Calculated properties

Formula, Symmetry, Case, Functional, Remark, Result
InGaZnO₄ in the amorphous state, -, "O atom (bonded to 3 In and 1 Ga; to 2 In and 1 Ga without the defect; 2.78 Å from the defect) at interstitial H (charge -1; as H on metal; nearest metals Zn at 1.8 Å, In at 2.0 Å, Ga at 2.8 Å, Ga at 3.1 Å and In at 3.2 Å)", r2SCAN, "not checked against measurements; a learned potential made the glass; usually not the lowest form at this charge; without the cell's charged background, about 0.2 eV higher per unit of positive charge; with the core hole its sign may differ", "O 1s binding energy shift without final-state effects, relative to the O average in the defect-free film 0.16 eV; defect-induced initial-state shift in the O 1s binding energy of the same atom 0.32 eV"
Al-doped polar orthorhombic Hf₀.₅Zr₀.₅O₂ (Pca2₁) with Al on 6.25% of cation sites and charge-compensating vacancies on 1.56% of O sites, -, "(111) film, equibiaxial strain 0%, one SQS realization (Hf₁₅Zr₁₅Al₂O₆₃), lowest unconstrained path found for polarization switching in 32 f.u.", PBEsol, not checked against measurements; the saddle is unconfirmed, activation barrier for ferroelectric switching 24.4 meV per formula unit
non-crystalline Al₂O₃ with 7.2 F atoms per square nanometre, -, "ligand transfer F* + SiCl2(CH3)2 → Cl* + SiFCl(CH3)2, which hands Cl to a top Al atom (originally bonded to 2 O and 2 F), surface unit cell of 1.11 nm²", rev-vdW-DF2//r2SCAN+rVV10, "r2SCAN+rVV10 missed its lab check on barriers; one patch of a glass that a learned potential made; the barrier may be largely the molecule's release from another site; the surface is metastable, as it has a lower form", "E_a from the adsorbed state 0.80 eV; transition-state energy relative to the separated reactants 0.10 eV; barrier for the reverse step, starting from the adsorbed products 0.86 eV"
amorphous phase of In-Ga-Zn-O with 2:1:2 cation stoichiometry, -, "Zn atom (bonded to 4 O at 1.88 to 1.97 Å), quenched sample no. 2, free of defects", r2SCAN with semicore states, such values missed their lab check; a learned potential made the glass, ⁶⁷Zn NMR quadrupolar coupling parameter C_Q -16.2 MHz
pair of neutral Se and Nb atoms in vacuum, -, "collision: head-on, energy: CM frame, electronic state: lowest found", scalar-relativistic MP2, "not checked against measurements; less sure, as one determinant describes the pair poorly", r_min at 100 eV 1.121 angstrom
W(110)/a-SiO₂/W(110) stack with 1.8 additional O atoms per nm², -, interface #1, r2SCAN, one small model of the interface; the same calculation in HSE06 failed its lab check, metal–dielectric conduction band offset (CBO) relative to E_F 2.51 eV
non-crystalline Si₃N₄ with 4.3 surface NH₂ and 4.3 surface NH per square nanometer, -, "reaction N-H* + MoCp2H2 → N-MoH2(C5H5)* + CpH (MoCp2H2 = bis(cyclopentadienyl)dihydridomolybdenum), 10 Pa gas pressure, 1.16 nm² cell", transition-state theory on optB88-vdW//r2SCAN+rVV10, r2SCAN+rVV10 missed its lab check on sticking probabilities; its edge-sharing tetrahedra may be unusually reactive; one patch of a glass that a learned potential made; the slab has a lower form, activation energy for reaction out of the adsorbed state from the Arrhenius equation at 250 °C 1.94 eV; base-10 logarithm of the unimolecular rate constant from the adsorbed state in s⁻¹ at 250 °C -7.0; log10 of the backward rate constant (s⁻¹) at 250 °C 5.6; log10 of the reaction probability at 250 °C -16.1
ZnO, P63mc, "basal 90° Shockley partial, Burgers vector 1/3⟨1-100⟩, line along ⟨11-20⟩, glide plane (0001), core structure: glide set, unreconstructed, dipole array with cores 15 Å apart", r2SCAN, not checked against measurements, (ΔV/V_bulk)_min of the atomic Voronoi cells at the Zn core -3.8 %; max. ΔV/V_bulk of the atomic Voronoi cells at the Zn core 12.7 %
clean TiN (100) facet, -, "reaction [C4H4N]* + Ru(tmm)(CO)3 → [C4H4N]Ru(tmm)(CO)2* + CO (Ru(tmm)(CO)3 = tricarbonyl(trimethylenemethane)ruthenium) at a full inhibitor layer of pyrrole (bound by pyrrole → C4H4N* + ½ H2; 3.9 per nm²), less one molecule per cell,, 1.78 nm² surface unit cell", optB88-vdW//r2SCAN+rVV10, not checked against measurements; an unconfirmed saddle, transition-state energy relative to the separated reactants 0.45 eV; activation barrier relative to the adsorbed state 1.64 eV
a-SiO₂ with 4.1 surface OH sites per nm², -, "etch step (*O)SiF3 + CF4(g) → *OCF3 + SiF4(g) (CF4 breaking the last Si-O back bond; once the site has reacted with 2 HF), initial coordination shell of the reacting Si: 3 F at 1.56, 1.57 and 1.57 Å plus 1 O at 1.60 Å, scissile bond 1.60 Å, supercell area 1.45 nm²", r2SCAN+rVV10, "one patch of a glass that a learned potential made; one site of one small amorphous model; the surface is metastable, as it has a lower form; charges from the smooth valence density", Bader charge on the reacting Si in the TS 3.30 e; Bader charge on the reacting O in the TS -1.59 e; Bader charge on the reacting C in the TS 2.66 e; Bader charge on the reacting F in the TS -0.82 e
cation-codoped polar orthorhombic Hf₀.₅Zr₀.₅O₂ containing In (12.5% of cation sites) and Ta (12.5% of cation sites), -, "σ = 0, single SQS configuration, Hf₁₂Zr₁₂In₄Ta₄O₆₄", HSE06, not checked against measurements, theoretical energy gap (counting any defect levels) 5.28 eV
"initially bare diamond(100), with symmetric dimers (2×1), after adsorbing 7.9 F per nm²", -, "reaction 1/2 F2(g) → F(surface), 1.01 nm² cell", r2SCAN+rVV10, this method missed its lab check on metals; r2SCAN+rVV10's magnetism here may be an artefact, "integral reaction energy at this coverage, averaged from zero coverage -3.97 eV; incremental reaction energy, averaged from 4.0 per nm² up to this coverage -3.96 eV"
Y₂RhSi₃, P6₃/mmc, after r2SCAN structural relaxation, r2SCAN with spin–orbit coupling, -, "a-axis ρ₀λ figure of merit in the constant-mean-free-path approximation 34.0 ×10⁻¹⁶ Ω m²; product of bulk resistivity and electron mean free path for current along c, with constant mean free path 26.1 ×10⁻¹⁶ Ω m²; resistivity-mean free path product ρλ in the constant-λ approximation (from the orientationally averaged conductivity) 30.8 ×10⁻¹⁶ Ω m²"
the gas-phase ligand exchange MoOF4 + Si2H6 → MoH(O)F3 + SiH3SiH2F, -, -, ωB97X-D3(BJ) (ωB97X-V for some structures), -, activation entropy ΔS‡ at 298 K and 1 bar for the singlet pathway from isolated reactants -152.0 J/(mol K); zero-point energy correction to the activation enthalpy from separated reactants (singlet pathway) 5.1 kJ mol⁻¹
Hf₅Si₃, P6₃/mcm, -, RPBE//rev-vdW-DF2, -, "ΔH_f(298 K), harmonic approximation -0.720 eV atom⁻¹"
fluorinated (-111)-oriented slab of monoclinic ZrO₂ with 18.0 × 10¹⁴ fluorine atoms per cm², -, "reaction Zr* + 4 F* + Sn(acac)2(g) → Zr vacancy + ZrF3(acac)(g) + SnF(acac)(g) at a top Zr atom (originally bonded to already come out onto the surface, 6.4 Å from its site, and has 6 F), 1.33 nm² supercell with the surface rebuilt", ωB97M-V//r2SCAN+rVV10, "r2SCAN+rVV10 missed its lab check on which materials etch; the surface has many rebuilt forms, and lower ones may exist; the surface is metastable, as it has a lower form", energy of the overall reaction per atom removed 2.09 eV